First-principles data

* α-cristobalite SiO2(101) with 4.9 single silanols per nm², reaction O-HfCl3* + H2O → O-HfCl2(OH)* + HCl (co-reactant's ligand exchange; following O-H* + HfCl4 → O-HfCl3* + HCl; the grafted Hf is bonded to one O and one OH of the surface), 1.63 nm² cell: transition-state theory on r2SCAN+rVV10 (remark: this method missed its lab check on barriers; the products lie above the transition state) log10 of the reaction rate per free site in s⁻¹ from the gas at 1 Torr and 200 °C 3.3, log10 of the reaction rate per free site in s⁻¹ from the gas at 1 Torr and 300 °C 3.3, log10 of the reaction rate per free site in s⁻¹ from the gas at 1 Torr and 400 °C 3.3, log10 k$_{ads}$→TS (k in s⁻¹) at 100 °C 1.2, log10 k$_{ads}$→TS (k in s⁻¹) at 200 °C 3.9, log10 k$_{ads}$→TS (k in s⁻¹) at 300 °C 5.6
* Si(111):H, reaction GaCl3(g) + H* → GaCl2* + HCl(g) (exchange with a surface group; the two bonds swap partners) at a surface Si atom, surface supercell of 1.15 nm²: transition-state theory on rev-vdW-DF2//r2SCAN+rVV10 (remark: not checked against measurements) log10 of the reaction rate per free site in s⁻¹ from the gas at 1 Torr and 400 °C -3.3, log10 of the reaction rate per free site in s⁻¹ from the gas at 1 Torr and 600 °C -2.0, log10 of the reaction rate per free site in s⁻¹ from the gas at 1 Torr and 800 °C -1.1, log10 of the reaction rate per free site in s⁻¹ from the gas at 1 Torr and 1000 °C -0.4, log10 k$_{ads}$→TS (k in s⁻¹) at 400 °C 3.9, log10 k$_{ads}$→TS (k in s⁻¹) at 600 °C 6.0
* otherwise H-terminated Si(001)-(2×1), reaction Si3H8(g) → Si2H5* + SiH3* (dissociative adsorption; Si2H5 goes to the Ge atom and SiH3 to the Si atom) at the two atoms of one dimer (bare Si and bare Ge), surface supercell of 2.36 nm²: transition-state theory on RPBE//r2SCAN+rVV10 (remark: r2SCAN+rVV10 missed its lab check on barriers) log10 of the reaction rate per free site in s⁻¹ from the gas at 1 Torr and 400 °C -6.9, log10 of the reaction rate per free site in s⁻¹ from the gas at 1 Torr and 600 °C -5.2, log10 of the reaction rate per free site in s⁻¹ from the gas at 1 Torr and 800 °C -4.1, log10 of the reaction rate per free site in s⁻¹ from the gas at 1 Torr and 1000 °C -3.3
* H-covered 4H-SiC(0001) with bilayer steps, apart from the reacting sites, reaction NH3(g) → NH2* + H* (dissociative adsorption) at two neighbouring atoms of a step's edge (bare C and bare C), surface supercell of 2.62 nm²: transition-state theory on r2SCAN+rVV10 (remark: this method missed its lab check on barriers; a spin crossing wasn't calculated) log10 of the reaction rate per free site in s⁻¹ from the gas at 1 Torr and 1100 °C 4.5, log10 of the reaction rate per free site in s⁻¹ from the gas at 1 Torr and 1350 °C 4.1, log10 of the reaction rate per free site in s⁻¹ from the gas at 1 Torr and 1600 °C 3.9